Simulation summary

When Hf2Si6Ti in C222, No. 21 is calculated with DFT (LDA) (remark: without LO-TO splitting), the highest phonon wavenumber at q = 0 (without LO–TO splitting) is 383 cm-1.

We ran GW (G0W0 from PBE) on AlAsGaP in P3m1, No. 156 (-0.5% (0001) biaxial strain) and found that its calculated smallest direct gap is 2.036 eV.

When Ba2BiNbO6 in Pmm2, No. 25 is calculated with MS2 (remark: doubtful), the effective mass of electrons is 1.58 m_0.

When Al3La3N2O6 in Cm, No. 8 ([001] axis strained uniaxially by -1.2%) is calculated with DFT (PBEsol), the hole effective mass (harmonic mean over directions) is 3.490 m_0, the E_strain is 1.153 meV per atom and the stress along the uniaxial loading direction (positive for tension) is -1.949 GPa.

We ran DFT (r2SCAN) on TaNbMo3 in R3m (+2.4% uniaxial strain along [1-100]) and found that its mean density of states in a window of roughly ±0.2 eV centred on EF is 0.489 states/eV per atom, its E_strain is 6.508 meV per atom and its stress along the uniaxial loading direction (positive for tension) is 5.271 GPa.

We ran DFT (PBEsol) on NbO5Ta in P21/m, No. 11 (-4.5% (001) biaxial strain) and found that its E_strain is 71.96 meV per atom and its half-trace of the in-plane stress tensor (compression negative) is -19.38 GPa.

We ran DFT (PBE) on Na2Rb2S3Se3 in Cm, No. 8 and found that its effective mass of electrons is 0.34 m_0.

When Mo2O12TeW in Cm, No. 8 (-1.5% (001) biaxial strain) is calculated with DFT (PBEsol), the maximum first-shell W–neighbour separation r_max is 2.134 Å and the perpendicular strain ε⊥ along the (001) normal is 0.909 %.

We ran DFT (LDA) on SiVZr in P4/nmm, No. 129 (shear strain of +4.5% between the [001] and [100] directions) and found that its mean density of states in a window of roughly ±0.2 eV centred on EF is 0.487 states/eV per atom, its E_strain is 10.81 meV per atom and its σ_shear is 4.931 GPa.

Measurements on Ni3Pt (Pm-3m) find a saturation moment per atom of 0.38 μB (Cu3Au type (L1_2), ordered, annealed, ordered; extrapolated to 0 K). When Cu3Au-type Ni3Pt is calculated with DFT (PBEsol), the net magnetic moment μ is 0.6 μB/atom.

We ran DFT (PBE) on O6SbScZn2 in Fm-3m, No. 225 and found that its V/N is 13 Å³/atom.

We ran DFT (PBE) on TaFe2 in Fd-3m and found that its net magnetic moment μ is 0.8 μB/atom.

We ran PET-MAD-S 1.6 (machine-learned potential) on S3W in Pm-3m, No. 221 and found that its V/N is 25 Å³/atom.

We ran DFT (PBEsol) on Ga2LiRu in Fm-3m, No. 225 and found that its mean density of states in a window of roughly ±0.2 eV centred on EF is 0.425 states/eV per atom and its average vF is 7.025 10⁵ m/s.

When CoO4SnZn in Imma, No. 74 is calculated with PBE+U, the V/N is 12 Å³/atom.

We ran DFT (PBE) on CdPbSe2 in Cm, No. 8 (remark: doubtful) and found that its effective mass of electrons is 0.62 m_0.